Formula; Symmetry; Case; Theory; Remark; Result
Al3Sc; Pm-3m; L12 structure, in uniaxial strain normal to (100), lateral lattice held; RPBE; past the first instability in r2SCAN; "true tensile stress (at 15% tensile strain) 13.7 GPa; true tensile stress (at 18% tensile strain) 14.4 GPa; true tensile stress (at 21% tensile strain) 15.1 GPa; true tensile stress (at 24% tensile strain) 15.7 GPa; true tensile stress (at 27% tensile strain) 16.1 GPa; true tensile stress (at 30% tensile strain) 16.3 GPa"
W; Im-3m, no. 229; ordered alloy with silver at a site fraction x = 1/16 on the tungsten sublattice, neutral W15Ag cell of symmetry Pm-3m, in tension along [100], other stresses relaxed; PBEsol; -; "true tensile stress (at 1% tensile strain) 3.41 GPa; true tensile stress (at 2.5% tensile strain) 8.04 GPa; true tensile stress (at 5% tensile strain) 14.6 GPa; true tensile stress (at 7.5% tensile strain) 19.2 GPa; true tensile stress (at 10% tensile strain) 21.4 GPa; true tensile stress (at 12.5% tensile strain) 21.6 GPa"
hexagonal Co; P63/mmc, no. 194; in uniaxial strain normal to (0001), lateral lattice held; r²SCAN; -; "true tensile stress (at 1.2% tensile strain) 4.46 GPa; true tensile stress (at 3% tensile strain) 10.6 GPa; true tensile stress (at 6% tensile strain) 18.7 GPa; true tensile stress (at 9% tensile strain) 24.6 GPa"
cubic RuSi; Pm-3m, no. 221; under a constant hydrostatic pressure of 4 GPa, in tension along [100], other stresses relaxed, stress and strain counted from the hydrostatic state; PBEsol; past the first instability in r2SCAN; "true tensile stress (at 8.8% tensile strain) 28.6 GPa; true tensile stress (at 10% tensile strain) 28.8 GPa; true tensile stress (at 12.5% tensile strain) 28.0 GPa"
orthorhombic Si2N2O; Cmc21, no. 36; sinoite structure, axes c < b < a, in tension along [010], other stresses relaxed; r²SCAN; -; "true tensile stress (at 1% tensile strain) 2.32 GPa; true tensile stress (at 2.5% tensile strain) 5.88 GPa; true tensile stress (at 5% tensile strain) 11.9 GPa; true tensile stress (at 7.5% tensile strain) 18.0 GPa; true tensile stress (at 10% tensile strain) 23.9 GPa; true tensile stress (at 12.5% tensile strain) 29.6 GPa"
hexagonal BN; P63mc, no. 186; wurtzite structure, in tension along [0001], other stresses relaxed; r²SCAN; -; "true tensile stress (at 1% tensile strain) 10.1 GPa; true tensile stress (at 2.5% tensile strain) 23.7 GPa; true tensile stress (at 5% tensile strain) 41.7 GPa; true tensile stress (at 7.5% tensile strain) 52.8 GPa; true tensile stress (at 8.8% tensile strain) 54.1 GPa; true tensile stress (at 10% tensile strain) 53.4 GPa"
cubic NbN; Fm-3m, no. 225; in uniaxial strain normal to (100), lateral lattice held; PBEsol; in r2SCAN the structure is unstable, or nearly so, even before it's strained; true tensile stress (at 18% tensile strain) 35.4 GPa
monoclinic ZrO2; P21/c, no. 14; baddeleyite structure, axes a < b < c, β = 99°, in tension along [010], other stresses relaxed; RPBE; -; "true tensile stress (at 1% tensile strain) 2.31 GPa; true tensile stress (at 2.5% tensile strain) 5.72 GPa; true tensile stress (at 3.8% tensile strain) 8.49 GPa; true tensile stress (at 4.4% tensile strain) 9.80 GPa; true tensile stress (at 5% tensile strain) 11.1 GPa; true tensile stress (at 6.2% tensile strain) 13.1 GPa"
Cu; Fm-3m; ordered alloy with Zr on 1 of 16 Cu sites, neutral Cu15Zr cell of symmetry Fmmm, in tension along [110], other stresses relaxed; RPBE; -; "true tensile stress (at 1% tensile strain) 0.87 GPa; true tensile stress (at 2.5% tensile strain) 1.95 GPa; true tensile stress (at 5% tensile strain) 2.92 GPa; true tensile stress (at 5.6% tensile strain) 2.98 GPa; true tensile stress (at 6.2% tensile strain) 3.02 GPa; true tensile stress (at 7.5% tensile strain) 2.94 GPa"
NbAl3; I4/mmm; D022 structure, under a constant hydrostatic pressure of 4 GPa, in tension along [001], other stresses relaxed, stress and strain counted from the hydrostatic state; PBEsol; -; true tensile stress (at 15% tensile strain) 30.4 GPa
Ru; P63/mmc; ordered alloy with Co on 1 of 16 Ru sites, neutral Ru15Co cell of symmetry P-6m2, in tension along [0001], other stresses relaxed; r²SCAN; -; "true tensile stress (at 10% tensile strain) 35.7 GPa; true tensile stress (at 12.5% tensile strain) 34.6 GPa"
hexagonal NbSi2; P6222, no. 180; C40 structure, in tension along [10-10], other stresses relaxed; r²SCAN; -; "true tensile stress (at 1% tensile strain) 3.30 GPa; true tensile stress (at 2.5% tensile strain) 7.77 GPa; true tensile stress (at 5% tensile strain) 14.0 GPa; true tensile stress (at 7.5% tensile strain) 18.9 GPa; true tensile stress (at 10% tensile strain) 22.5 GPa; true tensile stress (at 12.5% tensile strain) 24.8 GPa"